Simulation summary

r2SCAN+rVV10 predicts that NaDyS2 in R-3m has a B_0 of 53 GPa.
r²SCAN gives K8Zn4Ge4O15 in P21, no. 4 a B_0 of 64 GPa.